Formula & Space group & Case & Functional & Result \\
\hline
Co7 W1 & #225 & - & LDA & heat of formation 0.02 eV per atom \\
As3 Be4 Cs1 & #123 & - & LDA & heat of formation -0.28 eV per atom \\
Cd1 Hg3 S4 & #38 & - & PBEsol & V/N 25.3 Å^3/atom \\
C6 Ge1 Si5 & #156 & - & HSE06 & electronic density of states near the Fermi level (within about 0.4 eV) 0.086 states/eV per atom \\
MgIn2S4 & I422 & at 4 GPa & TM & E$_{onset}$ (α = 10 μm⁻¹) 2.776 eV; R at 589 nm 27.15 %; real part of the complex refractive index at 589 nm 3.168; k (589 nm) 0.146; real part of the complex refractive index at 193 nm 2.150; k (193 nm) 2.092 \\
Cu1 Ge2 In1 O6 & #146 & - & r2SCAN & heat of formation -1.60 eV per atom \\
CH$_6$F$_6$N$_3$Bi & #166 & - & rVV10 & V/N 10.4 Å^3/atom \\
As2 Cu2 Ge1 Hf2 Si1 & #115 & - & HSE06 & theoretical bandgap energy 0.00 eV \\
Au2 Bi1 Cs4 P1 & #38 & - & PET-OMat-S+D3(BJ) (machine-learned potential) & VRH shear modulus G 5.93 GPa; Young's modulus (Voigt–Reuss–Hill average) 16.02 GPa; Hill-averaged Poisson ratio 0.350; longitudinal wave velocity of the polycrystalline aggregate 2.030 km/s; v$_t$ (polycrystal) 0.976 km/s; elastic-constant Debye temperature T$_D$ 96.46 K \\
Cd1 Ge1 S4 Tl2 & #121 & - & r2SCAN & orientationally averaged effective hole mass (harmonic average) 0.786 m₀; VRH shear modulus G 12.42 GPa; Young's modulus (Voigt–Reuss–Hill average) 33.04 GPa; elastic modulus C$_{11}$ 50.52 GPa; elastic modulus C$_{12}$ 18.89 GPa \\
Ag3 Al4 Cu1 Te8 & #81 & - & PBEsol & CBM effective mass 0.10 m₀ \\
C2 Cr1 Mo2 N4 Nb3 & #8 & - & r2SCAN & electronic density of states near the Fermi level (within about 0.4 eV) 0.363 states/eV per atom \\